Computed values

Within r2SCAN ΔSCF on r2SCAN+rVV10 geometries, a surface Zr atom (bonded to 6 O, and to O of the adsorbate; 1.7 Å below the adsorbate-free surface's top heavy atom) beside reacted acetic acid (split into C2H3O2 (on Zr) and H (on O)) on hydroxylated monoclinic ZrO2(-111), with 4.5 bridging OH per nm² (coverage 0.75 per nm²) (remark: its lab check passed, but had no case like this; its calibration, in a metal, may not carry over; other products may be lower; less sure for a transition metal in a compound) is found to have a Zr 3d5/2 core-electron binding energy (CEBE) from the adsorbate-free substrate's vacuum level on a scale anchored to one measured line of 186.24 eV.